Calculated properties

formula & space group & case & method & remark & net spin magnetisation per cell [Bohr magnetons] & largest on-site spin moment [Bohr magnetons] \\
\hline
trigonal Cd$_3$MgO$_6$Zn$_2$ & P3m1, trigonal & V$_{Cd}^{0}$ (site 3 of 3), 36-atom cell & PBEsol & doubtful: the moment doesn't fit the electron count, so bands are partly filled on this k-mesh & 1.36 & 0.374 \\
tetragonal SSeSr$_2$ & P4/nmm, tetragonal & Sb$_{Se}$ (site 2 of 2), 25% Sb & revPBE+D3(BJ) & doubtful & 0.444 & 0.349 \\
rhombohedral AlB$_5$N$_6$ & R3, rhombohedral & V$_{B}^{0}$ (site 1 of 3), 48-atom cell & PBEsol & - & 1.044 & 0.233 \\
trigonal InN$_3$Sc$_2$ & P$\bar{3}$m1, trigonal & Hg$_{In}$, under +3% of biaxial strain in the (0001) plane ({111} on the underlying cubic axes), 1 in 4 & r2SCAN & doubtful: the moment doesn't fit the electron count, so bands are partly filled on this k-mesh & 0.619 & 0.070 \\
2H-molybdenum disulfide & - & V$_{Mo}^{0}$, under +1% of biaxial strain in the (0001) plane, 24-atom cell & PBEsol & doubtful: the moment doesn't fit the electron count, so bands are partly filled on this k-mesh & 1.812 & 0.232 \\
SnSi2 & P3m1 & neutral Si vacancy (next to 1 Si and 3 Sn), 24-atom cell & HSE06 & doubtful & 0.500 & 0.103 \\
3C-silicon carbide & - & B$_{C}$, 1 in 16 & RPBE & doubtful & 0.336 & 0.060 \\
trigonal S$_3$SeW$_2$ & P3m1, trigonal & As$_{Se}$, 1 in 4 & PBE0 & doubtful & 0.500 & 0.094 \\
orthorhombic GeO$_4$Si & Cmmm, orthorhombic & V$_{Ge}^{0}$, 24-atom cell & PBE & doubtful: the moment doesn't fit the electron count, so bands are partly filled on this k-mesh & 3.559 & 0.383 \\
AsSe$_3$Sn & - & Ga$_{Sn}$ in a sheet, 1 in 6 & PBE & doubtful & 0.500 & 0.054 \\
Hf3Ti3N4O6 & Amm2 & Cl substituting for O (next to 4 Ti), 8.33% Cl & r2SCAN & - & 1 & 0.424 \\
aluminum nitride & - & N$_{i}^{0}$, under -0.5% of biaxial strain in the (0001) plane, 36-atom cell & PBEsol & - & 1 & 0.399 \\
rhombohedral GeMg$_2$O$_6$Ti & R3, rhombohedral & Ga$_{Ge}$, 1 in 4 & r²SCAN+rVV10 & - & 1 & 0.111 \\
SiGe11 & P3m1 & Tl substituting for Si, 1 in 4 & r²SCAN+rVV10 & doubtful: the moment doesn't fit the electron count, so bands are partly filled on this k-mesh & 0.567 & 0.042 \\
trigonal Al$_2$GaP$_3$ & P3m1, trigonal & Pb$_{Al}$ (site 2 of 2), 1 in 8 & PBEsol & doubtful & 0.000 & 0.000 \\
monoclinic Hf$_2$N$_4$Zr & Pm, monoclinic & N$_{i}^{0}$, 28-atom cell & PBE & - & 1 & 0.220 \\
Bi2Sb2S3Te3 & Cm & neutral Sb vacancy (3-fold site), 30-atom cell & PBE+D3(BJ) & doubtful: the moment doesn't fit the electron count, so bands are partly filled on this k-mesh & 0.616 & 0.084 \\
rhombohedral gallium phosphide & R$\bar{3}$m, rhombohedral & P$_{i}^{0}$, 28-atom cell & AM05 & doubtful & 0.134 & 0.035 \\
orthorhombic CdO$_4$SnZn & Pmma, orthorhombic & V$_{Zn}^{0}$, 28-atom cell & PBEsol & - & 1.935 & 0.416 \\
Ga2TeSe & Cm & Sb substituting for Te (site 2 of 3), 1 in 9 & r²SCAN+D3(BJ) & doubtful & 0.500 & 0.106 \\
Ge2SSe3 & C2 & Ga substituting for Ge (next to 2 S and 2 Se), 1 in 12 & AM05 & doubtful: the moment doesn't fit the electron count, so bands are partly filled on this k-mesh & 0.754 & 0.078 \\
monoclinic magnesium metasilicate & C2/m, monoclinic & Sb$_{Mg}$, 25% Sb & PBE+D4 & - & 1 & 0.888 \\
orthorhombic AgAlSeTe & I2$_1$2$_1$2$_1$, orthorhombic & Al$_{Te}^{0}$, 32-atom cell & PBE+D3 & doubtful: the moment doesn't fit the electron count, so bands are partly filled on this k-mesh & 0.778 & 0.248 \\
trigonal Ge$_2$SeSn$_4$Te$_5$ & P3m1, trigonal & In$_{Sn}$ (site 1 of 4), 1 in 12 & rev-vdW-DF2 & doubtful & 0.334 & 0.052 \\